BaCu2GeS4 (space group I-42m) by r2SCAN shifted to the HSE06 gap → refractive index perpendicular to the c axis at 589 nm 2.82, refractive index n_c at 589 nm 2.57
Ag5SbO5 (space group C2/m) by r2SCAN shifted to the HSE06 gap → refractive index along the b axis at 589 nm 2.42, refractive index n for 589 nm light polarised at 28° to the c axis 2.56, index of refraction at 51° to the a-axis for a wavelength of 589 nm 2.78
PbIn2I8 (space group C2/m) by r2SCAN+rVV10 shifted to the HSE06 gap → refractive index along the b axis at 589 nm 2.23, refractive index n for 589 nm light polarised at 22° to the c axis 2.32, index of refraction at 19° to the a-axis for a wavelength of 589 nm 2.36
Ba3Ir2O9 (space group R-3c) by r2SCAN shifted to the HSE06 gap → refractive index perpendicular to the c axis at 589 nm 2.64, refractive index n_c at 589 nm 3.07
LiScOS (space group P2_1/c) by r2SCAN shifted to the HSE06 gap → principal refractive index at 589 nm (axis close to the bc-plane normal) 2.16, refractive index along the b axis at 589 nm 2.24, refractive index n for 589 nm light polarised at 4° to the c axis 2.25
Li2B2S7 (space group C2/c) by r2SCAN shifted to the HSE06 gap → refractive index n for 589 nm light polarised at 15° to the c axis 2.16, refractive index along the b axis at 589 nm 2.17, index of refraction at 46° to the a-axis for a wavelength of 589 nm 2.48
CsSi3As3 (space group Pbam) by r2SCAN+rVV10 shifted to the HSE06 gap → index of refraction for a-polarized light (589 nm) 3.19, refractive index along the b axis at 589 nm 3.01, refractive index n_c at 589 nm 3.43
Cs3Hg2Cl2F5 (space group I4/mmm) by r2SCAN+rVV10 shifted to the HSE06 gap → refractive index perpendicular to the c axis at 589 nm 1.72, refractive index n_c at 589 nm 1.80
Sb4O4(SO4)(OH)2 (space group Pca21) by r2SCAN shifted to the HSE06 gap → index of refraction for a-polarized light (589 nm) 1.98, refractive index along the b axis at 589 nm 2.02, refractive index n_c at 589 nm 1.93
Na3La2NpTe6 (space group C2/m) by r2SCAN+rVV10 shifted to the HSE06 gap → n (λ = 589 nm, E nearly ⊥ ab) 2.77, index of refraction at 5° to the a-axis for a wavelength of 589 nm 3.08, refractive index along the b axis at 589 nm 3.26
CoMnP2O7 (space group P1) by r2SCAN+U shifted to the HSE06 gap → index of refraction at 22° to the a-axis for a wavelength of 589 nm 1.70, refractive index n for 589 nm light polarised at 32° to the c axis 1.72, refractive index for 589 nm light polarised at an angle of 22° to the b-axis 1.73
Sr3Ir2H12 (space group P-3m1) by r2SCAN shifted to the HSE06 gap → refractive index perpendicular to the c axis at 589 nm 2.03, refractive index n_c at 589 nm 2.04
TeSO4 (space group Cc) by r2SCAN shifted to the HSE06 gap → refractive index n for 589 nm light polarised at 15° to the c axis 1.91, refractive index along the b axis at 589 nm 2.10, index of refraction at 46° to the a-axis for a wavelength of 589 nm 2.10
TlCoTiS3 (space group P2_1/m) by r2SCAN shifted to the HSE06 gap → refractive index along the b axis at 589 nm 3.50, index of refraction at 14° to the a-axis for a wavelength of 589 nm 3.41, refractive index n for 589 nm light polarised at 39° to the c axis 4.51
Sr4Hf3ZrO12 (space group P-1) by r2SCAN shifted to the HSE06 gap → refractive index n for 589 nm light polarised at 35° to the c axis 1.99, refractive index for 589 nm light polarised at an angle of 35° to the b-axis 1.99, index of refraction for a-polarized light (589 nm) 2.00
Mg2SnSiN4 (space group I-42m) by r2SCAN shifted to the HSE06 gap → refractive index perpendicular to the c axis at 589 nm 2.26, refractive index n_c at 589 nm 2.15